Calculated properties

| Compound | Symmetry | Case | Method | Remark | Result |
|---|---|---|---|---|---|
| InGaZnO$_{4}$ | P2/m, No. 10 | Mg-vacancy pair (MgZn–VZn), Ga and Zn ordered in rows, charge -1, spin 1/2, about C1 symmetry, nucleus: In with 6 O at 2.09 to 2.24 Å, 4.73 Å from the atom with the most spin | DD-PBE0 on HSE06 geometries | this charge is never the stable one | indium-115 quadrupole coupling constant eQV_zz/h -204 MHz; spin density integrated over the atom's Voronoi cell 0.000 electrons |
| gaseous PtBr2(CO)⁺ | - | doublet, cation of: dibromo(carbonyl)platinum | ωB97X-D3(BJ) | - | zero-point energy correction 0.280 eV; lowest harmonic vibrational wavenumber 61 cm^-1; largest harmonic wavenumber 2325 cm^-1 |
| diamond cubic Si | - | Zn-vacancy pair (ZnSi–VSi), μ$_{tot}$(q = -1) = 1 μB, μ$_{tot}$(q = -2) = 2 μB, q = -2 in a metastable atomic configuration | DD-r2SCAN | it has rearranged away from the named sites; the spin is unsure; such values missed their lab check | structural relaxation energy of the q = -1 state from the atomic positions of the q = -2 state 0.05 eV; structural relaxation energy of the q = -2 state from the atomic positions of the q = -1 state 0.15 eV |
| O vacancy near the interface between amorphous Al$_{2}$O$_{3}$ and bixbyite In$_{2}$O$_{3}$(001), Al$_{2}$O$_{3}$ on top | - | 4.7 Å into the bixbyite In2O3 from interface 1, at a site bonded to 4 In | HSE06 | one site in one model; this method missed its lab check | vertical level above valence band of bixbyite In2O3 (charge +2 to +1) 2.99 eV; lattice relaxation energy following the vertical +2 → +1 transition 0.39 eV; vertical level above valence band of bixbyite In2O3 (charge +1 to +2) 1.86 eV; lattice relaxation energy following the vertical +1 → +2 transition 0.74 eV; ΔQ between the relaxed geometries of charge states +2 and +1 3.3 amu^½ Å |